Simulation summary

| Compound | Space group | System | Theory | Result | experiment |
|---|---|---|---|---|---|
| Ba2HgS3 | Pnma | - | HSE06 | mass per unit volume 5.537 g/cc; nearest-neighbor distance averaged over all atoms 2.756 Å; a 12.16 Å; lattice parameter b 4.353 Å; c-axis length 12.95 Å; mean Hg-site bond distance (CN = 4) 2.559 Å | density = 5.59 g/cm³ (measured density) |
| SSnTe | Aem2 | - | r2SCAN+rVV10 | mass per unit volume 5.520 g/cc; nearest-neighbor distance averaged over all atoms 2.725 Å; a 12.85 Å; lattice parameter b 3.922 Å; c-axis length 6.648 Å; mean Sn-site bond distance (CN = 3) 2.644 Å | - |
| AuCs4O2RbTe | P4/mmm | - | r2SCAN | mass per unit volume 4.701 g/cc; nearest-neighbor distance averaged over all atoms 2.753 Å; a 6.008 Å; c-axis length 9.528 Å; mean Te-site bond distance (CN = 12) 4.045 Å | - |
| Ag4Au3Cu2Sb3 | P3m1 | - | r2SCAN | mass per unit volume 10.93 g/cc; nearest-neighbor distance averaged over all atoms 2.777 Å; a 3.171 Å; c-axis length 26.43 Å; mean Sb-site bond distance (CN = 12) 3.069 Å | - |
| PuO2 | I41/amd | - | PBEsol | mass per unit volume 9.217 g/cc; nearest-neighbor distance averaged over all atoms 2.182 Å; a 4.231 Å; c-axis length 11.11 Å; mean Pu-site bond distance (CN = 6) 2.202 Å | PuO2 (Fm-3m): density = 11.46 g/cm³ (theoretical density) |
| Ag2Bi2In | P21/m | - | PBEsol | mass per unit volume 9.928 g/cc; nearest-neighbor distance averaged over all atoms 2.899 Å; a 5.990 Å; lattice parameter b 4.389 Å; c-axis length 9.540 Å; lattice parameter β (conventional cell) 93.34 ° | - |
| FeZn5Zr | P4/mmm | - | r2SCAN | mass per unit volume 6.966 g/cc; nearest-neighbor distance averaged over all atoms 2.580 Å; a 4.206 Å; c-axis length 6.388 Å; mean Fe-site bond distance (CN = 8) 2.487 Å | - |
| GeS4Sb2 | R3m | - | r2SCAN+rVV10 | mass per unit volume 4.529 g/cc; nearest-neighbor distance averaged over all atoms 2.640 Å; a 3.835 Å; c-axis length 38.37 Å; min. NN distance for Ge 2.502 Å | - |
| BGaO4Sr | Pnma | - | r2SCAN | mass per unit volume 4.725 g/cc; nearest-neighbor distance averaged over all atoms 1.670 Å; a 6.150 Å; lattice parameter b 5.923 Å; c-axis length 8.961 Å; mean Sr-site bond distance (CN = 4) 2.507 Å | - |
| La2CF2 | R-3m | - | r2SCAN+D3(BJ) | mass per unit volume 5.918 g/cc; nearest-neighbor distance averaged over all atoms 2.535 Å; a 3.859 Å; c-axis length 21.39 Å; mean La-site bond distance (CN = 6) 2.590 Å | - |
| ordered Cs0.5K0.5TlSe2 | I422 | I422-type order, 33% pairs of dissimilar atoms | HSE06 | mass per unit volume 5.671 g/cc; nearest-neighbor distance averaged over all atoms 2.913 Å; a 8.513 Å; c-axis length 21.74 Å | - |
| CuSeTeV6 | P-6 | - | r2SCAN | mass per unit volume 7.269 g/cc; nearest-neighbor distance averaged over all atoms 2.458 Å; a 6.714 Å; c-axis length 3.369 Å; average first-shell bond length around the V site 2.768 Å | - |
| Ag2Cu7Sn3 | P3m1 | - | PBEsol | mass per unit volume 9.413 g/cc; nearest-neighbor distance averaged over all atoms 2.624 Å; a 4.382 Å; c-axis length 10.79 Å; mean Ag-site bond distance (CN = 14) 2.881 Å | - |
| Al4Cu2Ni | Cmmm | - | r2SCAN | mass per unit volume 5.100 g/cc; nearest-neighbor distance averaged over all atoms 2.492 Å; a 5.976 Å; lattice parameter b 7.969 Å; c-axis length 4.016 Å; mean Ni-site bond distance (CN = 12) 2.610 Å | - |
| Hf3Sc2In3 | Immm | - | r2SCAN | mass per unit volume 9.173 g/cc; nearest-neighbor distance averaged over all atoms 3.071 Å; a 4.316 Å; lattice parameter b 4.361 Å; c-axis length 18.66 Å; mean Sc-site bond distance (CN = 12) 3.163 Å | - |
| Y4RuNi3 | I4/mmm | I4/mmm order with 42% unlike pairs | r2SCAN | mass per unit volume 6.825 g/cc; nearest-neighbor distance averaged over all atoms 2.912 Å; a 4.769 Å; c-axis length 27.07 Å | - |